Al2Te2S3 [C2/m] was studied in rev-vdW-DF2, where its shear modulus (Hill average) equals 12.41 GPa, its Young's modulus (Hill average) equals 31.28 GPa and its Poisson's ratio (Hill average) equals 0.260. Within HSE06, a neutral O vacancy (site 1 of 10) in TaNbV2O10 [P1] (28-atom cell) is found to have a mean outward shift of the defect site's first shell of neighbours of 0.736 Å and a largest shift of a host atom of 0.736 Å. Cu2YLaS2Te2 [Pc] was studied in PET-MAD-S 1.6+D3(BJ) (machine-learned potential), where its transverse speed of sound in a polycrystal equals 2.134 km/s and its elastic Debye temperature equals 252.6 K. Within HISS, Sb substituting for Si (next to 3 Fe, 1 Si and 5 Ti) in FeTi2Si2 [C2/m] (1 in 12) (remark: doubtful: the average over energy may be far from the value at the Fermi level itself, and can even change the other way) is found to have a density of states within about 0.4 eV of the Fermi level of 0.333 states/eV per atom. An yttrium dopant on a barium site (Y_Ba) (4-fold site) in Mg4SrBa5 [P4/mmm] (site fraction 1/20) was studied in PBEsol, where its density of states within about 0.4 eV of the Fermi level equals 1.093 states/eV per atom. A neutral vanadium-on-palladium antisite in PdV2 [P4/nmm] (supercell of 24 atoms) was studied in PBEsol+DMFT, where its largest lasting moment of a d shell in the paramagnet equals 1.353 μB and its largest instantaneous moment of a d shell equals 2.316 μB. Hf2S3Se [P3m1] was studied in DD-r2SCANH, where its computed widest gap near the Fermi level equals 1.554 eV and its computed gap between filled and empty levels equals 1.554 eV. Within r2SCAN, Sn3In5Cu4 [I-42m] is found to have an energy of formation of 0.0 eV per atom. Within MACE-MPA-0 (machine-learned potential), Rh5Si3 [Pbam] is found to have an energy of formation of -0.8 eV per atom. VNbSb4 [Cm] was studied in r2SCAN, where its shortest distance between two atoms equals 2.738 Å. Al2AgMn [P4/mmm] was studied in HSE06, where its computed band gap equals 0.0 eV. A neutral palladium-on-tungsten antisite (Pd_W) in ZnPd6W [P4/mmm] (32-atom cell, chemical potentials of the pure elements) was studied in HSE06 (remark: doubtful: it includes the strain energy of another functional's geometry), where its defect formation energy equals -0.1 eV.